reaction in water of the HF2⁻ anion with the silicon nitride model compound Si(NHSiH3)(OH)2-NHSiH3 to break the Si–N bond, microsolvated by 3 extra waters, 1 mol/L etchant, associative route / PBE0-D3(BJ)/SMD//B3LYP-D4 (remark: this method missed its lab check) / Gibbs energy of the first intermediate relative to the separated reactants (adduct, 25 °C): 32.9 kJ/mol / Gibbs energy of the second transition state relative to the separated reactants (2 H transfers, 25 °C): 54.4 kJ/mol / Gibbs energy of the second intermediate relative to the separated reactants (adduct, 25 °C): 11.1 kJ/mol / Gibbs energy of the third intermediate relative to the separated reactants (adduct, 25 °C): 10.3 kJ/mol
splitting of the silicon model compound SiF3-SiH(SiH3)2 at the Si-Si bond by the F⁻ anion in water, microsolvated by 3 extra waters, 1 mol/L etchant, associative route / ωB97M-V/SMD//B3LYP-D4 (remark: this method missed its lab check) / Gibbs energy of the first intermediate relative to the separated reactants (adduct, 25 °C): -29.1 kJ/mol / Gibbs energy of the second transition state relative to the separated reactants (Si-O forms, 25 °C): -10.2 kJ/mol / Gibbs energy of the second intermediate relative to the separated reactants (adduct, 25 °C): -15.3 kJ/mol / Gibbs energy of the third transition state relative to the separated reactants (Si-Si breaks, 25 °C): 24.7 kJ/mol / Gibbs energy of the third intermediate relative to the separated reactants (with the bond broken and a new group on the center, 25 °C): 6.4 kJ/mol / Gibbs energy of the product complex relative to the separated reactants (25 °C): -126.7 kJ/mol